crystal; method; remark; result
Bi(0001) deposited on MoC(101̄1); r²SCAN+rVV10; -; "work of separation 1.18 J/m2; work of adhesion Wad (at most 2γ_metal) 0.62 J/m2; θc 0 deg; interfacial separation 2.56 angstrom"
CsCl-type YAg(100)/rhombohedral ScBO₃(101̄4) interface; r²SCAN+rVV10; this method failed a lab check: work of separation; work of separation 1.58 J/m2
Cd(0001) deposited on Ta-terminated tungsten carbide-structured TaN(101̄1); r²SCAN+rVV10; -; "work of separation 2.37 J/m2; work of adhesion Wad (at most 2γ_metal) 0.92 J/m2; θc 0 deg; interfacial separation 2.47 angstrom"
C2/m Gd3BiO3(100) on F-43m TiCoSb(110); r²SCAN+rVV10; -; "work of separation 2.05 J/m2; shortest nearest-neighbor distance across the interface 1.94 angstrom; interfacial dipole shift -1.31 eV"
tetragonal AlGaAs₂(112) [zincblende (110)]/half-Heusler HoNiSb(110) interface; r²SCAN+rVV10; -; "work of separation 1.39 J/m2; shortest nearest-neighbor distance across the interface 2.37 angstrom; interfacial dipole shift 0.94 eV"
cubic Gd₃Ga₅O₁₂(110)/cubic BaZrO₃(110) interface; r²SCAN+rVV10; -; "work of separation 2.08 J/m2; shortest nearest-neighbor distance across the interface 1.83 angstrom; interfacial dipole shift -0.69 eV"
La(001) deposited on Ta-terminated Ta₂B(001); r²SCAN+rVV10; -; "work of separation 2.47 J/m2; work of adhesion Wad (at most 2γ_metal) 1.68 J/m2; θc 0 deg; interfacial separation 2.65 angstrom"
rhombohedral Sb(0001)/cubic ScAl₃(111) interface; r²SCAN+rVV10; -; "work of separation 0.89 J/m2; shortest nearest-neighbor distance across the interface 2.78 angstrom; work function difference (film minus the substrate) -0.02 eV"
Ir(001) on Al2O3(100) (β-gallia structure); r²SCAN+rVV10; this method failed a lab check: a work of adhesion's change between two substrates; "work of separation 0.82 J/m2; work of adhesion Wad (at most 2γ_metal) 0.82 J/m2; θc 140 deg"
P-3m1 Hf2N2S(0001) on P63mc PbI2(0001) [4H polytype]; r²SCAN+rVV10; -; "work of separation 0.24 J/m2; shortest nearest-neighbor distance across the interface 3.55 angstrom; interfacial dipole shift 0.10 eV"
P63/mmc Ti2AlC(0001) on R-3m Bi2Se3(0001); r²SCAN+rVV10; this method failed a lab check: work of separation; work of separation 3.27 J/m2
Pmmn RuB2(110) on Cmc21 SrBi2Ta2O9(110); r²SCAN+rVV10; this method failed a lab check: work of separation; work of separation 1.42 J/m2
tetragonal BaCu₂O₂(001)/cubic PbTiO₃(100) interface; r²SCAN+rVV10; -; "work of separation 2.47 J/m2; shortest nearest-neighbor distance across the interface 1.89 angstrom; interfacial dipole shift -1.90 eV"
CsCl-type VTc(111)/hexagonal Ru₇B₃(0001) interface; r²SCAN+rVV10; -; "work of separation 5.64 J/m2; shortest nearest-neighbor distance across the interface 2.28 angstrom; work function difference (film minus the substrate) -0.72 eV"
Pm-3m Ni3Si(111) on Pm-3m SmRh(111); r²SCAN+rVV10; -; "work of separation 3.48 J/m2; shortest nearest-neighbor distance across the interface 2.33 angstrom; work function difference (film minus the substrate) 1.36 eV"
hexagonal Zr(0001)/tetragonal Cu₂WS₄(001) interface; r²SCAN+rVV10; this method failed a lab check: work of separation; work of separation 2.20 J/m2
Cu₃Au(111) deposited on Sn-terminated Zr₂SnC(0001); r²SCAN+rVV10; -; "work of separation 2.30 J/m2; work of adhesion Wad (at most 2γ_metal) 2.30 J/m2; θc 66 deg; interfacial separation 2.34 angstrom"
Al₃Sc(111) deposited on NbB(010); r²SCAN+rVV10; -; "work of separation 3.65 J/m2; work of adhesion Wad (at most 2γ_metal) 3.00 J/m2; θc 0 deg; interfacial separation 2.03 angstrom"
cubic ScPd₃(110)/tetragonal InGaP₂(100) [zincblende (110)] interface; r²SCAN+rVV10; this method failed a lab check: work of separation; work of separation 2.89 J/m2
cubic ZnS(100)/cubic perovskite RbGeI₃(100) interface; r²SCAN+rVV10; -; "work of separation 0.45 J/m2; shortest nearest-neighbor distance across the interface 2.38 angstrom; interfacial dipole shift -1.71 eV"
TiN(001) deposited on Ti-terminated Ti₂AlC(0001); r²SCAN+rVV10; -; "work of separation 2.94 J/m2; work of adhesion Wad (at most 2γ_metal) 2.94 J/m2; θc 50 deg; interfacial separation 2.11 angstrom"
Mg(0001) deposited on B-terminated ReB₂(0001); r²SCAN+rVV10; -; "work of separation 2.06 J/m2; work of adhesion Wad (at most 2γ_metal) 1.33 J/m2; θc 0 deg; interfacial separation 1.81 angstrom"
cubic PbS(110)/pyrochlore-type La₂Zr₂O₇(110) interface; r²SCAN+rVV10; -; "work of separation 0.57 J/m2; shortest nearest-neighbor distance across the interface 2.22 angstrom; interfacial dipole shift 0.21 eV"
grossite CaAl₄O₇(100)/orthorhombic GeS(100) interface; r²SCAN+rVV10; -; "work of separation 0.51 J/m2; shortest nearest-neighbor distance across the interface 1.88 angstrom; interfacial dipole shift -1.56 eV"